Formula & Space group & Theory & Formation energy from the elements [eV atom⁻¹] \\
\hline
lithium strontium niobium oxide Li₂Sr₂Nb₄O₁₃ & I4/mmm, No. 139 & r2SCAN meta-GGA & -3.0 \\
C₁₃H₁₀CuN₂O₄ & P2₁, No. 4 & r2SCAN+rVV10 & -0.2 \\
C₁₆H₁₀Fe₄O₁₂S₄ & P1̄, No. 2 & r2SCAN+rVV10 & -0.5 \\
MgGa2O4 & P4122 & r2SCAN meta-GGA & -2.4 \\